{"compound": "D022 HfAl3", "space_group": "I4/mmm, No. 139", "system": "Strukturbericht D0_22, monocrystalline, zero surface specularity, mean over crystallographic orientations", "method": "r2SCAN + spin-orbit coupling + a Boltzmann size-effect model", "remark": "not checked against measurements; its bulk resistivity comes from a calculation that missed its lab check", "square-wire resistivity at 295 K and 5 nm linewidth [μΩ·cm]": 39.0, "square-wire resistivity at 295 K and 10 nm linewidth [μΩ·cm]": 24.2, "square-wire resistivity at 295 K and 20 nm linewidth [μΩ·cm]": 16.6, "square-wire resistivity at 295 K and 50 nm linewidth [μΩ·cm]": 12.2}
{"compound": "the reaction SiIN(CH3)2* → SiN(CH3)2* + I* on Si-terminated tetragonal WSi2(112)", "method": "rev-vdW-DF2", "remark": "not checked against measurements", "ΔE_r (each adsorbed species calculated separately) [eV]": -0.16}
{"compound": "clean molybdenum (110) surface", "system": "reaction phenol → OPh* + H* (by O-H scission), lateral cell area: 1.12 nm²", "method": "r2SCAN+rVV10", "Bader charge of the reacting O atom at the transition state [e]": -1.12, "Bader charge of the reacting H atom at the transition state [e]": 0.15}
{"compound": "amorphous Si3N4 with surface densities of 4.3 NH2 and 4.3 NH per nm²", "system": "tricarbonyl(trimethylenemethane)ruthenium adsorbed on a full inhibitor layer of butylamine (bound by BuNH2 → C4H11N*; 1.7 per nm²), less one molecule per cell,, lateral cell area: 1.16 nm²", "method": "transition-state theory on r2SCAN+rVV10", "remark": "not checked against measurements; one patch of a glass that a learned potential made; the slab has a lower form; with estimated vibrations", "Arrhenius activation energy of molecular desorption at 250 °C [eV]": 0.62, "log10 of the prefactor of molecular desorption in s⁻¹ at 250 °C": 17.6, "log10 of the rate coefficient for molecular desorption in s⁻¹ at 150 °C": 10.1, "log10 of the rate coefficient for molecular desorption in s⁻¹ at 250 °C": 11.6, "log10 of the rate coefficient for molecular desorption in s⁻¹ at 350 °C": 12.5}
{"compound": "N-doped amorphous In-Zn-O (one N_O, In:Zn = 1:2)", "system": "site: O, original first shell: 3 Zn at 1.92/1.99/2.08 Å + 1 In at 2.10 Å", "method": "HISS", "remark": "a learned potential made the glass; not checked against measurements, and a related check on crystals missed; a single hole may be bound too weakly; one site in one model", "(+/0) thermodynamic transition level below the conduction band edge [eV]": 0.09, "(0/-) thermodynamic transition level below the conduction band edge [eV]": 1.45, "(+/0) thermodynamic transition level above the valence band edge [eV]": 2.86, "(0/-) thermodynamic transition level above the valence band edge [eV]": 1.50}
{"compound": "Si", "system": "F-Sn pair (F_i–Sn_Si), charge 0, spin 1/2, about Cs symmetry, nucleus: Si with 4 Si at 2.33 to 2.36 Å, 5.44 Å from the atom with the most spin", "method": "HSE06", "remark": "this charge is never the stable one; probably depends on the cell's size; the isotropic part lacks core polarization", "²⁹Si isotropic hyperfine coupling constant [MHz]": -33.6, "anisotropic ²⁹Si hyperfine constant b (A∥ = a + 2b) [MHz]": -1.52}
{"compound": "Nd-substituted polar orthorhombic HfO2 with Nd on 6.25% of cation sites and 1.56% of the O sites vacant to compensate it", "system": "coherently strained (001) film, +2% biaxial, disorder represented by one Hf30Nd2O63 quasirandom cell, single ferroelectric domain, 1-axis long, 3-axis parallel to the fluorite-referenced polarization", "method": "PBEsol", "remark": "not checked against measurements", "piezoelectric constant e33 [C/m²]": -2.06, "piezoelectric constant e31 [C/m²]": -2.94, "piezoelectric constant e32 [C/m²]": -1.85, "piezoelectric constant e15 [C/m²]": -0.64, "piezoelectric constant e24 [C/m²]": 0.41}
{"compound": "Si solute at the Σ9(221)[1-10] STGB in fcc Ir", "system": "substitutional at the most open Ir site, one solute per 0.89 nm²", "method": "r2SCAN", "remark": "this method missed its lab check", "impurity segregation energy with respect to the substitutional position in bulk Ir (negative = attractive) [eV]": -0.54}